First-principles data

Ge, V_Ge, at the measured lattice, charge -3, spin 1/2, about C1 symmetry, nucleus: Ge with 3 Ge at 2.49 to 2.54 Å, 3.19 Å from the atom with the most spin by DD-PBE0 on HSE06 geometries (remark: probably depends on the cell's size; sensitive to the k-mesh; the isotropic part lacks core polarization) -> isotropic ⁷³Ge hyperfine constant -110 MHz, ⁷³Ge axial hyperfine parameter b (defined by A∥ = a + 2b) -3.72 MHz
zinc-blende Si0.5Ge0.5, Ge_i, an ordered alloy, charge +1, spin 1/2, about Cs symmetry, nucleus: Ge with 4 Ge at 2.44 to 2.60 Å and 1 Si at 2.47 Å, part of the defect, 2.47 Å from the atom with the most spin by HSE06 (remark: this charge is never the stable one; the isotropic part lacks core polarization) -> isotropic ⁷³Ge hyperfine constant -33.1 MHz, ⁷³Ge axial hyperfine parameter b (defined by A∥ = a + 2b) -1.61 MHz